Computed values

* indium gallium oxide (amorphous, 1 In per 5 Ga), O atom (bonded to 2 In and 1 Ga at 1.80 to 2.14 Å), melt-quench model no. 5, without defects: r2SCAN with semicore states (remark: such values missed their lab check; a learned potential made the glass) C_Q (e²qQ/h) of ¹⁷O 5.22 MHz
* gallium zinc oxide (amorphous, 1 Ga per 1 Zn), Ga atom (bonded to 4 O at 1.81 to 1.93 Å), melt-quench model no. 7, without defects: LAK on r2SCAN geometries (remark: such values missed their lab check; a learned potential made the glass) ⁷¹Ga C_Q 17.4 MHz